CSnY3 (Pm-3m) by PET-OMat-S (machine-learned potential) → E_f -0.71 eV atom⁻¹
Au5FeMnPt (Pmm2) by HSE06 → E_f -0.16 eV atom⁻¹
Ga3Li (Cmmm) by AM05 (remark: doubtful: it includes the strain energy of another functional's geometry) → E_f -0.16 eV atom⁻¹
Cs4CrGeBr12 (R-3m) by PBEsol → E_f -1.31 eV atom⁻¹
TiPtAl (P63/mmc) by WC (remark: doubtful: it includes the strain energy of another functional's geometry) → E_f -0.93 eV atom⁻¹
Ba5Cd (C2/m) by r2SCAN → E_f -0.10 eV atom⁻¹
Cl6Rb2Se (Fm-3m) by LDA (remark: doubtful: it includes the strain energy of another functional's geometry) → E_f -1.34 eV atom⁻¹
GaO3Y (Pm-3m) by r2SCAN → E_f -2.78 eV atom⁻¹
Hf3S4SeTe (P3m1) by LAK (remark: doubtful: it includes the strain energy of another functional's geometry) → E_f -1.59 eV atom⁻¹
Cd7ZnSeTe7 (R3m) by r2SCAN → E_f -0.57 eV atom⁻¹
AgO8S2Y (C2/m) by revTPSS (remark: doubtful: it includes the strain energy of another functional's geometry) → E_f -1.70 eV atom⁻¹
As2Ba3N (P-62m) by SCAN (remark: doubtful: it includes the strain energy of another functional's geometry) → E_f -0.91 eV atom⁻¹
Ag2BaSSe3Sn (Cm) by PBEsol → E_f -0.71 eV atom⁻¹
HfReSe3Te (Pm) by MS-B86bl (remark: doubtful: it includes the strain energy of another functional's geometry) → E_f -0.48 eV atom⁻¹
Ag5Cu4Ge2Sb (P3m1) by PBEsol → E_f 0.12 eV atom⁻¹
hexagonal PdTe by r2SCAN → E_f -0.36 eV atom⁻¹ [experiment: formation enthalpy = -37.7 kJ/mol (kotulskite, 298.15 K)]